DFT results

Compound, Symmetry, Functional, Result
Rb2Mg2InBr7, I4/mmm, r²SCAN + SOC, hole-band spin splitting 0.00 meV; valence-band spin-splitting constant 0.00 eV Å; energy separation of the spin-split conduction bands 0.00 meV; k-linear conduction-band spin-splitting coefficient 0.00 eV Å
TlYIn₂O₆, R3, r²SCAN + SOC, hole-band spin splitting 17 meV; energy separation of the spin-split conduction bands 0.00 meV; k-linear conduction-band spin-splitting coefficient 0.05 eV Å
Ac₂HfO₂N₂, I4/mmm, r²SCAN + SOC, hole-band spin splitting 0.00 meV; valence-band spin-splitting constant 0.00 eV Å; energy separation of the spin-split conduction bands 0.00 meV; k-linear conduction-band spin-splitting coefficient 0.00 eV Å
CaThN₂, I4₁/amd, r²SCAN + SOC, hole-band spin splitting 0.00 meV; valence-band spin-splitting constant 0.00 eV Å; energy separation of the spin-split conduction bands 0.00 meV; k-linear conduction-band spin-splitting coefficient 0.00 eV Å
KYGe₂Cl₈, P-1, r²SCAN + SOC, hole-band spin splitting 0.00 meV; valence-band spin-splitting constant 0.00 eV Å; energy separation of the spin-split conduction bands 0.00 meV; k-linear conduction-band spin-splitting coefficient 0.00 eV Å
AlSnAsO₆, P-31c, r²SCAN + SOC, hole-band spin splitting 0.00 meV; valence-band spin-splitting constant 0.00 eV Å; energy separation of the spin-split conduction bands 0.00 meV; k-linear conduction-band spin-splitting coefficient 0.00 eV Å
NaVO₂F₂, P2₁, r²SCAN + SOC, hole-band spin splitting 0.00 meV; energy separation of the spin-split conduction bands 0.00 meV
C₁₄H₂₁BrO₃, P2₁, r²SCAN + SOC, hole-band spin splitting 0.00 meV; energy separation of the spin-split conduction bands 0.00 meV
RbZnInAs₂, C2/m, r²SCAN + SOC, hole-band spin splitting 0.00 meV; valence-band spin-splitting constant 0.00 eV Å; energy separation of the spin-split conduction bands 0.00 meV; k-linear conduction-band spin-splitting coefficient 0.00 eV Å
Y₂Se₃, C2/c, r²SCAN + SOC, hole-band spin splitting 0.00 meV; valence-band spin-splitting constant 0.00 eV Å; energy separation of the spin-split conduction bands 0.00 meV; k-linear conduction-band spin-splitting coefficient 0.00 eV Å
ZrO2, P4/n, r²SCAN + SOC, hole-band spin splitting 0.00 meV; valence-band spin-splitting constant 0.00 eV Å; energy separation of the spin-split conduction bands 0.00 meV; k-linear conduction-band spin-splitting coefficient 0.00 eV Å
Ba₂Ca(BO₃)₂, R-3m, r²SCAN + SOC, hole-band spin splitting 0.00 meV; valence-band spin-splitting constant 0.00 eV Å; energy separation of the spin-split conduction bands 0.00 meV; k-linear conduction-band spin-splitting coefficient 0.00 eV Å
KPd₂S₃, R-3m, r²SCAN + SOC, hole-band spin splitting 0.00 meV; valence-band spin-splitting constant 0.00 eV Å; energy separation of the spin-split conduction bands 0.00 meV; k-linear conduction-band spin-splitting coefficient 0.00 eV Å
MgGaAlTe3Se, P1, r²SCAN + SOC, hole-band spin splitting 21 meV; valence-band spin-splitting constant 0.28 eV Å; energy separation of the spin-split conduction bands 0.00 meV; k-linear conduction-band spin-splitting coefficient 0.17 eV Å
C₁₆H₂₁NO₂, P2₁, r²SCAN + SOC, hole-band spin splitting 0.00 meV; energy separation of the spin-split conduction bands 0.00 meV
Tl₃Bi(AsO₄)₂, P-3m1, r²SCAN + SOC, hole-band spin splitting 0.00 meV; valence-band spin-splitting constant 0.00 eV Å; energy separation of the spin-split conduction bands 0.00 meV; k-linear conduction-band spin-splitting coefficient 0.00 eV Å
NaCa₂ScCl₈, P2/m, r²SCAN + SOC, hole-band spin splitting 0.00 meV; valence-band spin-splitting constant 0.00 eV Å; energy separation of the spin-split conduction bands 0.00 meV; k-linear conduction-band spin-splitting coefficient 0.00 eV Å
K₇Ag₃O₈, P1, r²SCAN + SOC, hole-band spin splitting 1 meV; energy separation of the spin-split conduction bands 0.00 meV
NaBaBO₃, C2/m, r²SCAN + SOC, hole-band spin splitting 0.00 meV; valence-band spin-splitting constant 0.00 eV Å; energy separation of the spin-split conduction bands 0.00 meV; k-linear conduction-band spin-splitting coefficient 0.00 eV Å
3R-ZrCl₂, -, r²SCAN + SOC, hole-band spin splitting 39 meV; energy separation of the spin-split conduction bands 22 meV
Ba₄SbPO, I4mm, r²SCAN + SOC, hole-band spin splitting 0.00 meV; energy separation of the spin-split conduction bands 0.00 meV
Ag₃TaF₈, C2/c, r²SCAN + SOC, hole-band spin splitting 0.00 meV; valence-band spin-splitting constant 0.00 eV Å; energy separation of the spin-split conduction bands 0.00 meV; k-linear conduction-band spin-splitting coefficient 0.00 eV Å
SrTeSe₂, Pm, r²SCAN + SOC, hole-band spin splitting 48 meV; energy separation of the spin-split conduction bands 120 meV
CoS₂, Pnma, r²SCAN + SOC, hole-band spin splitting 0.00 meV; valence-band spin-splitting constant 0.00 eV Å; energy separation of the spin-split conduction bands 0.00 meV; k-linear conduction-band spin-splitting coefficient 0.00 eV Å